DFT results

Calculations on a scandium trialuminide (100)/Mg$_2$NF (001) stack with r²SCAN+rVV10 yield a closest atomic contact across the interface of 2.20 Å and an interface dipole potential step ΔV of 1.44 eV.
With r²SCAN+rVV10, we obtain for Fm-3m Al(110) on P21/c La2Si2O7(011), fit 3 a closest atomic contact across the interface of 1.80 Å and an interface dipole potential step ΔV of 2.50 eV.
With r²SCAN+rVV10, we obtain for a tantalum triselenide (10$\bar{1}$)/aluminum antimonide (110) stack a closest atomic contact across the interface of 2.46 Å and an interface dipole potential step ΔV of 0.882 eV.
Calculations on a dihafnium sulfide (0001)/ZnPdF$_6$ (0001) stack with r²SCAN+rVV10 yield a closest atomic contact across the interface of 2.83 Å and an interface dipole potential step ΔV of -1.91 eV.